{"formula": "a-GaZnO (Ga:Zn = 1:5)", "case": "O atom (of a hydroxyl; neighbours Zn at 1.92 Å (which has 4 O), Zn at 2.08 Å (5 O), Zn at 2.09 Å (4 O); H at 1.003 Å; 1.0 Å from the defect) at interstitial H (charge +1; as a hydroxyl; nearest metals Zn at 2.5 Å, Zn at 2.6 Å, Zn at 2.6 Å, Zn at 2.7 Å and Zn at 2.7 Å)", "xc": "LAK with a full core hole on r2SCAN geometries", "remark": "such values missed their lab check; a learned potential made the glass; includes a lasting rearrangement of the glass", "O K-edge onset energy relative to that of the same atom in the defect-free cell [eV]": 1.82, "shift of the intensity-weighted mean energy of the O K-edge absorption vs. the same atom with the defect absent [eV]": 0.94}
{"formula": "amorphous Ga-Zn oxide (Ga:Zn = 1:2)", "case": "O atom (neighbours Ga at 1.85 Å (which has 4 O), Ga at 1.92 Å (4 O), Zn at 1.96 Å (4 O); 2.76 Å from the defect) at an O vacancy (charge 0; the missing O was bonded to 2 Ga and 1 Zn; nearest metals Zn at 1.5 Å, Ga at 1.9 Å, Ga at 2.4 Å, Zn at 3.2 Å and Zn at 3.4 Å)", "xc": "r2SCAN with a full core hole", "remark": "such values missed their lab check; a learned potential made the glass", "O K-edge onset energy relative to that of the same atom in the defect-free cell [eV]": -0.25, "shift of the intensity-weighted mean energy of the O K-edge absorption vs. the same atom with the defect absent [eV]": -0.18}
{"formula": "amorphous InGaZnO4 (cooled at 270 K/ps)", "case": "O atom (of a hydroxyl; neighbours Zn at 2.05 Å (which has 4 O), In at 2.22 Å (5 O), In at 2.25 Å (6 O); H at 0.966 Å; 0.97 Å from the defect) at interstitial H (charge +1; as a hydroxyl; nearest metals Zn at 2.5 Å, In at 2.8 Å, In at 2.8 Å, Ga at 3.0 Å and In at 3.1 Å)", "xc": "r2SCAN with half a core hole", "remark": "such values missed their lab check; a learned potential made the glass", "O K-edge onset energy relative to that of the same atom in the defect-free cell [eV]": 2.77, "shift of the intensity-weighted mean energy of the O K-edge absorption vs. the same atom with the defect absent [eV]": 1.43}
{"formula": "a-InGaO (In:Ga = 1:2)", "case": "O atom (of a hydroxyl; neighbours Ga at 1.92 Å (which has 5 O), Ga at 2.04 Å (5 O); H at 0.973 Å; 0.97 Å from the defect) at interstitial H (charge +1; as a hydroxyl; nearest metals Ga at 2.4 Å, Ga at 2.4 Å, Ga at 2.7 Å, Ga at 2.8 Å and Ga at 3.0 Å)", "xc": "r2SCAN with half a core hole", "remark": "such values missed their lab check; a learned potential made the glass; includes a lasting rearrangement of the glass", "O K-edge onset energy relative to that of the same atom in the defect-free cell [eV]": 1.77, "shift of the intensity-weighted mean energy of the O K-edge absorption vs. the same atom with the defect absent [eV]": 1.29}